Computed values

trigonal Te (P3121), +2.4% biaxial strain in the (0001) plane by PBE+D3 -> E_strain 4.542 meV per atom, average of the two in-plane principal stresses (tension taken as positive) 0.869 GPa
MnFeNi (I4mm), +0.75% uniaxial strain along [001] by PET-OMat-S (machine-learned potential) (remark: not the ground state) -> E_strain 0.214 meV per atom, uniaxial normal stress (compression negative) 0.931 GPa
Sr₂HfZrO₆ (#127), +2.4% biaxial strain in the (001) plane by PBE -> E_strain 13.32 meV per atom, average of the two in-plane principal stresses (tension taken as positive) 6.323 GPa
GeSi₅N₈ (#6), +2% biaxial strain in the (001) plane, other dimensions held by PBEsol -> E_strain 14.16 meV per atom, average of the two in-plane principal stresses (tension taken as positive) 10.26 GPa
Cd₇ZnS₈ (#156), +1.6% biaxial strain in the (11-20) plane, other dimensions held by Stillinger-Weber (force field) -> E_strain 5.977 meV per atom, average of the two in-plane principal stresses (tension taken as positive) 2.398 GPa
Ti₃CN₂ (#164), +3% shear strain between [0001] and [11-20] by GFN1-xTB (tight binding) -> E_strain 2.871 meV per atom, shear stress component 3.232 GPa
InAl₃O₆ (#8), +1% biaxial strain in the (001) plane, other dimensions held by PW91 (remark: doubtful: it includes the strain energy of another functional's geometry) -> E_strain 2.622 meV per atom
Mg3ZnS4 (C2/m), -1.2% biaxial strain in the (010) plane by PBEsol -> E_strain 2.822 meV per atom, average of the two in-plane principal stresses (tension taken as positive) -2.143 GPa
ZrMo3Fe3Ge6 (Cmm2), +2.4% shear strain between [010] and [100] by PET-OMat-S (machine-learned potential) (remark: not the ground state) -> E_strain 2.338 meV per atom, shear stress component 2.038 GPa
Y₂ScInN₄ (#119), +1.5% biaxial strain in the (001) plane by PBE -> E_strain 5.378 meV per atom, average of the two in-plane principal stresses (tension taken as positive) 4.058 GPa
MgZnO₂ (#156), -1.6% uniaxial strain along [11-20] by PET-OMAD-S (machine-learned potential) -> E_strain 1.150 meV per atom, uniaxial normal stress (compression negative) -1.944 GPa
SnSi₇Ge₈ (#115), +4.5% shear strain between [001] and [100] by PET-OMAD-S (machine-learned potential) -> E_strain 6.844 meV per atom, shear stress component 2.246 GPa
In2GaAlSe6 (R3), -1.5% uniaxial strain along [11-20] by PBE -> E_strain 1.121 meV per atom, uniaxial normal stress (compression negative) -0.966 GPa
hexagonal BN, -1.5% uniaxial strain along [1-100] by r2SCAN+rVV10 -> E_strain 5.705 meV per atom, uniaxial normal stress (compression negative) -13.55 GPa
tetragonal NbRu, +1.2% uniaxial strain along [110] by PET-OMat-S (machine-learned potential) -> E_strain 0.995 meV per atom, uniaxial normal stress (compression negative) 1.638 GPa
Ge₂SbGaTe₅ (#156), +1.2% biaxial strain in the (0001) plane by rev-vdW-DF2 -> E_strain 1.547 meV per atom, average of the two in-plane principal stresses (tension taken as positive) 0.759 GPa
PbSnSSe (#160), +2% biaxial strain in the (0001) plane by PET-MAD-S 1.6 (machine-learned potential) -> E_strain 4.354 meV per atom, average of the two in-plane principal stresses (tension taken as positive) 1.297 GPa
InAlPSb (#160), -2% biaxial strain in the (0001) plane by PBEsol -> E_strain 8.808 meV per atom, average of the two in-plane principal stresses (tension taken as positive) -2.651 GPa
MgSnO₃ (#160), +2% biaxial strain in the (0001) plane, other dimensions held by rev-vdW-DF2 -> E_strain 11.79 meV per atom, average of the two in-plane principal stresses (tension taken as positive) 6.693 GPa
CuPt-ordered InAlP2 (R3m), +2.25% uniaxial strain along [11-20] by LDA (remark: doubtful: it includes the strain energy of another functional's geometry) -> E_strain 9.350 meV per atom
Ga8P5As3 (Pm), +1.5% biaxial strain in the (100) plane by PET-OMat-S (machine-learned potential) -> E_strain 4.618 meV per atom, average of the two in-plane principal stresses (tension taken as positive) 2.191 GPa
KBiHf₂O₆ (#38), +2.4% biaxial strain in the (001) plane by PET-OMAD-S (machine-learned potential) -> E_strain 14.06 meV per atom, average of the two in-plane principal stresses (tension taken as positive) 6.568 GPa
HgZnSSe (#156), -3.6% biaxial strain in the (10-10) plane, other dimensions held by PBEsol -> E_strain 27.74 meV per atom, average of the two in-plane principal stresses (tension taken as positive) -4.503 GPa
TiMo₃Al₂C₂ (#156), +2% uniaxial strain along [0001] by LDA -> E_strain 4.176 meV per atom, uniaxial normal stress (compression negative) 5.188 GPa
ZrTi₃O₈ (#8), +2% uniaxial strain along [100] by PW91 -> E_strain 1.395 meV per atom, uniaxial normal stress (compression negative) 1.785 GPa
RbSO₂F (#11), -1% biaxial strain in the (001) plane by PBEsol -> E_strain 0.966 meV per atom, average of the two in-plane principal stresses (tension taken as positive) -0.517 GPa
TiTaCo₈Cu₂ (#160), -1% uniaxial strain along [0001] by MACE-MPA-0 (machine-learned potential) -> E_strain 0.916 meV per atom, uniaxial normal stress (compression negative) -2.438 GPa
CdMnTe₂ (#8), +1.5% uniaxial strain along [100] by SevenNet-l3i5 (machine-learned potential) -> E_strain 0.729 meV per atom, uniaxial normal stress (compression negative) 0.466 GPa
Sn4PbGe3 (Pm), +1.5% shear strain between [010] and [001] by GFN1-xTB (tight binding) -> E_strain 0.307 meV per atom, shear stress component 0.212 GPa
RbC₈ (#70), -1.5% uniaxial strain along [010] by PBE -> E_strain 5.391 meV per atom, uniaxial normal stress (compression negative) -8.555 GPa
AgTaO₃ (#167), +4.5% uniaxial strain along [1-100] by r2SCAN+rVV10 -> E_strain 5.604 meV per atom, uniaxial normal stress (compression negative) 5.708 GPa
Bi₃Se₄Br (#12), +1.6% uniaxial strain along [010] by PBEsol -> E_strain 1.334 meV per atom, uniaxial normal stress (compression negative) 0.965 GPa